PBEsol run on Cu2InGaO4 (copper indium gallium oxide) [P-3m1], +1.5% shear strain between [11-20] and [1-100] finished: energy relative to the unstrained cell = 0.439 meV/atom, shear stress = 0.763 GPa
r2SCAN run on FeNbSe4 (iron niobium selenide) [Cm], -0.5% biaxial strain in the (100) plane (remark: doubtful: it includes the strain energy of another functional's geometry) finished: energy relative to the unstrained cell = 3.815 meV/atom
PET-OMat-S+D3(BJ) (machine-learned potential) run on MgLa2O4 (magnesium lanthanum oxide) [I4/mmm], +1.6% biaxial strain in the (001) plane, other dimensions held finished: energy relative to the unstrained cell = 6.358 meV/atom, mean in-plane stress, positive in tension = 4.514 GPa
PBE run on CuAu-ordered Ga2AsSb [P-4m2], -1% uniaxial strain along [001] finished: energy relative to the unstrained cell = 0.532 meV/atom, uniaxial stress, positive in tension = -0.606 GPa
PBE run on LuScTa2O8 (lutetium scandium tantalum oxide) [P2], +1.6% biaxial strain in the (001) plane, other dimensions held finished: energy relative to the unstrained cell = 6.707 meV/atom, mean in-plane stress, positive in tension = 5.671 GPa
CHGNet 0.3.0 (machine-learned potential) run on K2Hg3Ge2S8 [C2], -3% uniaxial strain along [100] finished: energy relative to the unstrained cell = 0.615 meV/atom, uniaxial stress, positive in tension = -0.177 GPa
PBE run on Cs3KAg2Sb2 (cesium potassium silver antimonide) [Pm], +1.5% biaxial strain in the (001) plane finished: energy relative to the unstrained cell = 0.617 meV/atom, mean in-plane stress, positive in tension = 0.163 GPa
CHGNet 0.3.0 (machine-learned potential) run on Sn3Si4Ge7 [R3m], +1% biaxial strain in the (0001) plane (remark: doubtful: it relaxed to a cell whose proportions differ from the given one's by over 8%) finished: energy relative to the unstrained cell = 0.854 meV/atom, mean in-plane stress, positive in tension = 0.474 GPa
PBE run on AlTaO4 (aluminum tantalum oxide) [Pbcn], -3% biaxial strain in the (100) plane (remark: doubtful) finished: energy relative to the unstrained cell = 24.24 meV/atom
PET-OMAD-S (machine-learned potential) run on 4H-SiC [P63mc], +3% uniaxial strain along [0001], other dimensions held finished: energy relative to the unstrained cell = 14.59 meV/atom, uniaxial stress, positive in tension = 14.63 GPa
r2SCAN run on SnGeO4 [Cmmm], -1.2% uniaxial strain along [010] finished: energy relative to the unstrained cell = 2.426 meV/atom, uniaxial stress, positive in tension = -5.607 GPa
MACE-MPA-0 (machine-learned potential) run on SnSi (tin silicide) [Pmma], -3% biaxial strain in the (010) plane finished: energy relative to the unstrained cell = 12.50 meV/atom, mean in-plane stress, positive in tension = -2.571 GPa